Calculations on an O vacancy near the interface of SiO2 on the polar faces of 4H-SiC (5.0 Å into the amorphous SiO2 from interface 1, the Si face, (0001), of 4H-SiC against SiO2, at a site bonded to 2 Si) with HISS (remark: one site in one model; the same calculation in HSE06 missed its lab check) yield an effective correlation energy U (charge +1) of -1.29 eV.
With TASK, we obtain for an H interstitial near the interface of fully strained Al<sub>0.25</sub>Ga<sub>0.75</sub>N on GaN(0001) (2.5 Å into the Al0.25Ga0.75N from interface 1, the Ga face, (0001), of GaN against Al0.25Ga0.75N, bonded to 1 N at charge +1, bonded to 3 Ga at charge -1) (remark: one site in one model; the same calculation in HSE06 missed its lab check) an effective correlation energy U (charge 0) of -1.85 eV.
Calculations on an interstitially incorporated O<sub>2</sub> molecule in amorphous-phase Ga<sub>2</sub>O<sub>3</sub> (mean over near-void sites) with r2SCAN meta-GGA (remark: a learned potential made the glass; not checked against measurements, and a related check on crystals missed) yield an effective correlation energy U of -0.25 eV.
With TASK, we obtain for O interstitial near the SiO<sub>2</sub>/Si<sub>3</sub>N<sub>4</sub> interface (z = 0.5 Å into a-Si<sub>3</sub>N<sub>4</sub> (z = 0 at interface 1), nearest bonded atoms 2 Si at q = +1 and 2 Si at q = -2) (remark: one site in one model; the defect moves or rebonds away from this site; its depth differs with its charge; the same calculation in HSE06 missed its lab check) an effective correlation energy U (charge 0) of 0.61 eV and an effective correlation energy U (charge -1) of 1.17 eV.
With DD-PBE0, we obtain for N on O's site in amorphous In-Ga-Zn oxide (In:Ga:Zn = 1:1:4) (mean over sites) (remark: a learned potential made the glass; not checked against measurements, and a related check on crystals missed; a single hole may be bound too weakly) an effective correlation energy U of 0.27 eV.
With r2SCAN meta-GGA, we obtain for interstitial O atom in the vicinity of the a-HfO<sub>2</sub>/a-In<sub>3</sub>GaZn<sub>2</sub>O<sub>8</sub> interface (z = 5.9 Å into a-HfO<sub>2</sub> (z = 0 at interface 1), bonding neighbors: q = +2, 2 Hf + 1 O, and q = -2, 3 Hf) (remark: one site in one model; includes a wider rearrangement of the stack; the defect moves or rebonds away from this site; not converged with the cell's size; the same calculation in HSE06 missed its lab check) an effective correlation energy U (charge +1) of -3.16 eV and an effective correlation energy U (charge -1) of -0.41 eV.
Calculations on self-localized holes in the peroxide configuration (q = +2) in an amorphous In-Zn-O network with 1 In to every 1 Zn (on atoms within a few Å of an O site at the VBM, initially bonded to Zn (1.90 Å), Zn (1.92 Å) and In (2.13 Å)) with DD-PBE0 (remark: a learned potential made the glass; not checked against measurements, and a related check on crystals missed; a single hole may be bound too weakly; one site in one model; includes a lasting rearrangement of the glass) yield an effective correlation energy U of -0.88 eV.
Calculations on trivalent Si center back-bonded to two Si atoms and one O atom near the Si(001)/HfSiO<sub>4</sub> interface (0.6 Å above the lower Si(001)/HfSiO<sub>4</sub> interface, in the Si, interface 2) with HISS (remark: one site in one model; a nearby site is lower; a lower state of another sort isn't counted; the same calculation in HSE06 failed its lab check) yield an effective correlation energy U (charge 0) of 0.97 eV.
With HSE06 (relaxed in HSE06), we obtain for an interstitial O2 molecule in amorphous InGaZnO4 (cooled at 3 K/ps) (at a site beside a void where it rests at charge 0 as a triplet O2 molecule, with O bonded to no metal, and O bonded to no metal) (remark: a learned potential made the glass; not checked against measurements, and a related check on crystals missed; one site in one model) an effective correlation energy U of -0.31 eV.
Calculations on interstitial H atom in the vicinity of the a-Al<sub>2</sub>O<sub>3</sub>/a-SiO<sub>2</sub> interface (4.9 Å from interface 2 in a-Al<sub>2</sub>O<sub>3</sub>, bonded to 1 O for q = +1 and to 2 Al for q = -1) with HISS (remark: one site in one model; includes a wider rearrangement of the stack; the H stays a proton, with its electrons on the stack's own atoms; not converged with the cell's size; the same calculation in HSE06 missed its lab check) yield an effective correlation energy U (charge 0) of -3.60 eV.
Calculations on a peroxide defect formed by hole self-trapping (charge state +2) in amorphous In-Ga-Zn-O (In:Ga:Zn = 1:1:2) (on atoms within a few Å of an O site at the VBM, initially bonded to Zn (1.82 Å), Zn (1.91 Å) and In (2.14 Å)) with DD-PBE0 (remark: a learned potential made the glass; not checked against measurements, and a related check on crystals missed; a single hole may be bound too weakly; one site in one model; its electronic state is unsure) yield an effective correlation energy U of -1.29 eV.
Calculations on a Ga dangling bond (backed by three N) near the interface of SiO2 on the polar faces of GaN (0.6 Å into the GaN from interface 1, the Ga face, (0001), of GaN against SiO2) with HSE06 hybrid DFT (remark: one site in one model; this method failed its lab check on Si and SiC) yield an effective correlation energy U (charge 0) of 0.64 eV.